CsCl-type MnNi | hybrid DFT (HSE06) (remark: without LO-TO splitting) | top optical phonon: 256 cm-1
Be$_{2}$AsN$_{3}$ (space group Cmc2$_{1}$), under an applied pressure of 10 GPa | DFT (r2SCAN) | static permittivity: 8.7
TeO$_{2}$ (space group P4$_{2}$/mbc) | HSE06+D3(BJ) | highest zone-centre vibration of the computed cell: 834.7 cm⁻¹
Mn2CoAl (space group P4mm) | DFT-PBEsol (remark: doubtful; without LO-TO splitting) | top optical phonon: 362 cm-1